amorphous HfO2 film surface with an areal OH density of 6.7/nm², reaction Hf(NMe2)4 → HfC8H24N4(H)* (in which the surface's O-H bond parts, with what it took from the surface in brackets; Hf(NMe2)4 = tetrakis(dimethylamido)hafnium) at a full inhibitor layer of benzotriazole (bound by benzotriazole + OH* → C6H4N3* + H2O; 4.2 per nm²), at a gas pressure of 10 Pa, in a 1.19 nm² simulation cell | transition-state theory on r2SCAN+rVV10 (remark: not checked against measurements; a product has no bond to the surface, and might desorb; includes a rearrangement of the surface; one patch of a glass that a learned potential made; other bonds change too; the inhibitors move aside, over an unknown barrier; with estimated vibrations) | log10(r_net / s⁻¹) per site at 150 °C, competing reactions neglected: -23.4 | log10(r_net / s⁻¹) per site at 250 °C, competing reactions neglected: -20.0 | log10(r_net / s⁻¹) per site at 350 °C, competing reactions neglected: -17.6
bare Ru(10-10), reaction Hf(NMe2)4 → C8H23HfN4* + H* (by C-H scission; Hf(NMe2)4 = tetrakis(dimethylamido)hafnium) at a full inhibitor layer of (dimethylamino)trimethylsilane (bound by SiMe3(NMe2) → SiC5H14N* + ½ H2; 2.2 per nm²), 0.92 nm² cell, gas at 10 Pa | transition-state theory on rev-vdW-DF2//r2SCAN+rVV10 (remark: not checked against measurements; assumes that the H is carried off; crowded by its periodic images; its electronic state is in doubt; r2SCAN+rVV10's magnetism here may be an artefact; with estimated vibrations) | log10(r_net / s⁻¹) per site at 150 °C, competing reactions neglected: -5.3 | log10(r_net / s⁻¹) per site at 250 °C, competing reactions neglected: -5.6 | log10(r_net / s⁻¹) per site at 350 °C, competing reactions neglected: -5.8
clean copper (111) surface, reaction C3H4F3S* → C3H4F3* + S* at a full inhibitor layer of CF3C2H4SH (bound by CF3C2H4SH → C3H4SF3* + ½ H2; 6.1 per nm²), 1.48 nm² of surface per supercell | transition-state theory on r2SCAN+rVV10 (remark: this method missed its lab check on layers' densities and losses; a structure isn't fully relaxed; the product can fall back, so it assumes a further step that takes 1 s; the products may lie far above their lowest places; with estimated vibrations) | log10(r_net / s⁻¹) per site at 150 °C, competing reactions neglected: -15.4 | log10(r_net / s⁻¹) per site at 250 °C, competing reactions neglected: -12.6 | log10(r_net / s⁻¹) per site at 350 °C, competing reactions neglected: -10.6 | log10(r_net / s⁻¹) per site at 450 °C, competing reactions neglected: -9.2
(2×1)-O/W(110) with 1/2 ML of O at 3-fold sites, reaction [C4H9S]* + Hf(NMe2)4 → NMe2* + [C4H9S]Hf(NMe2)3 (Hf(NMe2)4 = tetrakis(dimethylamido)hafnium) at a full inhibitor layer of butanethiol (bound by BuSH → C4H9S* + ½ H2; 5.3 per nm²), at a gas pressure of 10 Pa, in a 1.70 nm² simulation cell | transition-state theory on r2SCAN+rVV10 (remark: not checked against measurements; an inhibitor lifts off the surface, over an unknown barrier; from a constrained structure, not a true saddle; the final products' energy is unknown; with estimated vibrations) | log10(r_net / s⁻¹) per site at 150 °C, competing reactions neglected: -74.5 | log10(r_net / s⁻¹) per site at 250 °C, competing reactions neglected: -61.6 | log10(r_net / s⁻¹) per site at 350 °C, competing reactions neglected: -52.9
dried amorphous SiO2 with 1.4 × 10¹⁴ free OH/cm² and strained, exposed surface Si, reaction O-H* + Ru(tmm)(CO)3 → O-Ru(CO)3(tmm·H)* (Ru(tmm)(CO)3 = tricarbonyl(trimethylenemethane)ruthenium) at a full inhibitor layer of (dimethylamino)trimethylsilane (bound by SiMe3(NMe2) → SiC3H9* + C2H6N*; 0.7 per nm²), at a gas pressure of 10 Pa, in a 1.45 nm² simulation cell | transition-state theory on optB88-vdW//r2SCAN+rVV10 (remark: not checked against measurements; one patch of a glass that a learned potential made; the product can fall back, so it assumes a further step that takes 1 s; the slab has a lower form; with estimated vibrations) | log10(r_net / s⁻¹) per site at 150 °C, competing reactions neglected: -3.9 | log10(r_net / s⁻¹) per site at 250 °C, competing reactions neglected: -5.1 | log10(r_net / s⁻¹) per site at 350 °C, competing reactions neglected: -6.5
TiN(111) with θ(O) = 1 at the next N sites and θ(H) = 1/3 on top of the O, reaction O-H* + Hf(NMe2)4 → O-Hf(NMe2)3* + HNMe2 (Hf(NMe2)4 = tetrakis(dimethylamido)hafnium) at a full inhibitor layer of 3-hexyne (bound by hexyne + H* → C6H11*; 3.1 per nm²), less one molecule per cell,, at a gas pressure of 10 Pa, in a 1.62 nm² simulation cell | transition-state theory on optB88-vdW//r2SCAN+rVV10 (remark: not checked against measurements; from a constrained structure, not a true saddle; other bonds change too; with estimated vibrations) | log10(r_net / s⁻¹) per site at 150 °C, competing reactions neglected: -14.9 | log10(r_net / s⁻¹) per site at 250 °C, competing reactions neglected: -13.1 | log10(r_net / s⁻¹) per site at 350 °C, competing reactions neglected: -11.8